## Ga<sub>2</sub>AlN<sub>3</sub> (gallium aluminum nitride) (space group Cc, monoclinic), neutral V<sub>N</sub> center (site 1 of 3), 36-atom cell, from the pure elements
r2SCAN results
formation energy: 5.3 eV

## TiNbW2N4 (space group Amm2), N_i[0], 24-atom cell, μi = μi(pure element)
MS-PBEl results
remark: doubtful: it includes the strain energy of another functional's geometry
formation energy: 4.7 eV

## FrMnO<sub>6</sub>At (space group P312, trigonal), neutral Mn<sub>i</sub> center, 27-atom cell, from the pure elements
r2SCAN+rVV10 results
remark: not the ground state; doubtful: it includes the strain energy of another functional's geometry
formation energy: 0.7 eV

## InGaMgO4 (space group R3m), neutral H interstitial, 28-atom cell, from the pure elements
SCAN results
remark: doubtful: it includes the strain energy of another functional's geometry
formation energy: 1.8 eV

## W-Pt-Ag compound WPt<sub>6</sub>Ag (space group P4/mmm, tetragonal), neutral V<sub>Pt</sub> center (next to 8 Pt and 4 W), 32-atom cell, from the pure elements
PET-MAD-S 1.6 (machine-learned potential) results
formation energy: 1.4 eV

## Nb4WSe10 (space group Cm), neutral Se vacancy (site 6 of 10), 45-atom cell, from the pure elements
r2SCAN results
remark: doubtful: it includes the strain energy of another functional's geometry
formation energy: 2.3 eV

## Ca-Pt-Au compound Ca<sub>2</sub>PtAu (space group Fm-3m, cubic), neutral Au<sub>Pt</sub> center, 32-atom cell, from the pure elements
r2SCAN+D3(BJ)-ATM results
formation energy: 0.4 eV

## RuAgO3 (space group Pmmm), neutral O vacancy (2-fold site), 30-atom cell, from the pure elements
MACE-MPA-0 (machine-learned potential) results
formation energy: 2.5 eV

## AuCu<sub>2</sub>GeTe<sub>4</sub> (space group I-42m, tetragonal), neutral Ge<sub>i</sub> center, 32-atom cell, from the pure elements
HSE06 results
remark: doubtful: it includes the strain energy of another functional's geometry
formation energy: 0.4 eV

## VTaC2 (space group P3), neutral C interstitial, 36-atom cell, from the pure elements
rMS-RPBEl results
remark: doubtful: it includes the strain energy of another functional's geometry
formation energy: -0.1 eV

## Sr-Au-Sn compound Sr<sub>3</sub>AuSn<sub>3</sub> (space group P-1, triclinic), neutral V<sub>Sn</sub> center (next to 1 Au and 1 Sn), 28-atom cell, from the pure elements
r2SCAN results
formation energy: 2.0 eV

## BaIrSbO6 (space group P312), neutral Sb interstitial, 27-atom cell, from the pure elements
r2SCAN results
remark: doubtful
formation energy: -1.9 eV

## Na<sub>2</sub>TlBiI<sub>6</sub> (sodium thallium bismuth iodide) (space group R3, rhombohedral), neutral V<sub>Na</sub> center (site 2 of 2), 30-atom cell, from the pure elements
r2SCAN+D3(BJ) results
remark: doubtful: it includes the strain energy of another functional's geometry
formation energy: 3.6 eV

## Ca-Pt-Ga-Sn compound Ca<sub>3</sub>PtGa<sub>3</sub>Sn<sub>2</sub> (space group P31m, trigonal), neutral Sn<sub>Ga</sub> center, 27-atom cell, from the pure elements
HSE06 results
remark: doubtful: it includes the strain energy of another functional's geometry
formation energy: -0.1 eV

## Pb<sub>2</sub>Sn<sub>8</sub>Se<sub>5</sub>Te<sub>5</sub> (space group P1, triclinic), neutral Sn<sub>Pb</sub> center (next to 6 Se), 40-atom cell, from the pure elements
r2SCAN results
formation energy: 0.6 eV

## CaFeB (space group P4/nmm), neutral Ca vacancy, 24-atom cell, from the pure elements
SevenNet-0 (machine-learned potential) results
formation energy: 1.8 eV